the gas-phase dissociative electron attachment e⁻ + SiCl(OH) → Si(OH) + Cl⁻ / PBE0-D3(BJ)//ωB97X-D3(BJ) (remark: not checked against measurements) / thermochemical onset at 0 K 1.07 eV
an isolated pair of neutral Si and Te atoms, lowest electronic state found, head-on collision, by centre-of-mass energy / scalar-relativistic MP2 (remark: not checked against measurements) / minimum interatomic separation R_min in a collision at 1 eV 1.744 Å / minimum interatomic separation R_min in a collision at 3 eV 1.688 Å / minimum interatomic separation R_min in a collision at 10 eV 1.554 Å / minimum interatomic separation R_min in a collision at 30 eV 1.345 Å / minimum interatomic separation R_min in a collision at 100 eV 1.049 Å / minimum interatomic separation R_min in a collision at 300 eV 0.800 Å
amorphous SiO₂ with 4.1 OH per 100 Å² of surface, reaction [C2F3O2]* + MoO2Cl2 → Cl* + [C2F3O2]MoO2Cl at a full inhibitor layer of CF3COOH (bound by CF3COOH + OH* → C2O2F3* + H2O; 3.4 per nm²), less one molecule per cell,, 1.45 nm² cell, gas at 10 Pa / transition-state theory on r2SCAN+rVV10 (remark: not checked against measurements; an unconfirmed saddle; one patch of a glass that a learned potential made; the slab has a lower form; with estimated vibrations) / log10 of the net rate per site in s⁻¹ at 250 °C, ignoring competing reactions -9.1 / log10 of the net rate per site in s⁻¹ at 400 °C, ignoring competing reactions -7.3 / log10 of the net rate per site in s⁻¹ at 550 °C, ignoring competing reactions -6.1
S on a Si site at the Σ5 (210)[001] symmetric tilt grain boundary of CaF2-type NiSi₂, one solute atom per 1.30 nm² / RPBE (remark: not checked against measurements; the cut leaves faces that lie above the crystal's plain ones) / effect of solute on work of separation, per solute atom, Rice-Wang (positive = cohesion-enhancing, negative = embrittling), without solute rearrangement to other surface sites -1.04 eV
aqueous cleavage of the B-O bond of B(OH)2-OPO(OH)2 (a cluster model of borophosphosilicate glass) by water, 3 further explicit waters, in pure water, associative path / r2SCAN-D4/SMD//B3LYP-D4 (remark: this method missed its lab check; in ωB97M-V/SMD it lies below a neighboring minimum, so is no barrier from that side) / relative Gibbs energy of TS2 (hydrogen transfer, 25 °C, separated reactants as zero) -15.5 kJ mol⁻¹
amorphous oxide of In and Ga in the atomic ratio 2:1, Ga atom (neighbours O at 1.83, 1.85 and 1.88 Å; H at 1.60 Å; nearest metal Ga at 3.10 Å; 1.6 Å from the defect) at an O vacancy holding one H (charge 0; as H on metal; the missing O was bonded to 2 In and 2 Ga; nearest metals Ga at 1.9 Å, Ga at 2.1 Å, In at 2.2 Å, In at 2.6 Å and Ga at 3.4 Å) / LAK on r2SCAN geometries (remark: a learned potential made the glass; it may ionize in a larger cell; this form is never the stable one in HSE06) / site-projected s spin magnetisation (PAW sphere) 0.020 electrons / p component of the local spin magnetization in the PAW sphere 0.025 electrons / d-projected spin population within the atomic PAW sphere 0.002 electrons
p(2×2) buckled-dimer reconstruction of clean Si(100), band of the symmetric C-H stretch of CH3 bonded to C (4 modes per cell) at the reacting site after the step Hf(NEtMe)4 → Hf(NEtMe)3* + NEtMe*, 1.2 nm² cell / rev-vdW-DF2 (remark: the product may have lower forms) / intensity-weighted harmonic frequency ΣI_iω_i/ΣI_i 2927 cm^-1
gaseous Ir(NMe2)2, name: bis(dimethylamido)iridium / ωB97X-D3(BJ) / Ir partial atomic charge (Hirshfeld) 0.08 e / Hirshfeld fragment charge of each dimethylamide ligand -0.04 e / Hirshfeld ρ_s(Ir) 0.98 / net Hirshfeld spin per N(CH3)2 fragment 0.01